First-principles data

ordered Mg0.5Hg0.5S (space group P-4m2, tetragonal), [100] axis strained uniaxially by -1%; r²SCAN; c-axis length: 5.755 Å; ρ: 4.960 g/cm^3; mean nearest-neighbour distance: 2.476 Å; shortest S nearest-neighbour distance: 2.445 Å; first-shell S bond distance (max.): 2.566 Å; avg. transverse strain εT: 0.377 %